Compound & Case & Functional & Remark & ¹¹⁵In hyperfine tensor average (Axx + Ayy + Azz)/3 [MHz] & Principal ¹¹⁵In hyperfine coupling constant of least magnitude [MHz] & ¹¹⁵In hyperfine coupling tensor principal component (intermediate in magnitude) [MHz] & Principal hyperfine parameter Aii of ¹¹⁵In (largest in magnitude) [MHz] \\
\hline
amorphous InGaZnO4 of low density (4.75 g/cm³) & In atom (neighbours O at 2.12, 2.12, 2.16, 2.20 and 2.20 Å; nearest metal Zn at 2.98 Å; 5.64 Å from the defect) at an O vacancy holding one H (charge 0; as H on metal; the missing O was bonded to 2 Ga and 1 Zn; nearest metals Zn at 1.7 Å, Ga at 1.7 Å, Ga at 2.7 Å, Ga at 3.6 Å and In at 3.8 Å) & HSE06 on r2SCAN geometries & not checked against measurements; a learned potential made the glass; it may ionize in a larger cell; this method's Ga and In couplings were 30 to 70% too small in two measured radicals; the isotropic part lacks core polarization; this form is never the stable one in HSE06 & 483 & 465 & 466 & 517 \\